amorphous Ga-Zn oxide (Ga:Zn = 1:1), Ga atom (bonded to 4 O; 3.21 Å from the defect) at interstitial H (charge -1; as H on metal; nearest metals Zn at 1.6 Å, Zn at 1.7 Å, Ga at 3.2 Å, Ga at 3.2 Å and Ga at 3.5 Å) / LAK on r²SCAN geometries (remark: such values missed their lab check; a learned potential made the glass; usually not the lowest form at this charge; includes a lasting rearrangement of the glass) / ⁷¹Ga QCC (C_Q): 13.9 MHz
amorphous oxide of Ga and Zn in the atomic ratio 2:1, Ga atom (bonded to 4 O; 3.41 Å from the defect) at an O vacancy (charge +2; the missing O was bonded to 2 Ga and 1 Zn; nearest metals Ga at 1.8 Å, Zn at 2.3 Å, Ga at 2.4 Å, Ga at 3.1 Å and Ga at 3.1 Å) / r2SCAN meta-GGA (remark: such values missed their lab check; a learned potential made the glass) / ⁷¹Ga QCC (C_Q): -21.0 MHz / EFG tensor asymmetry: 0.89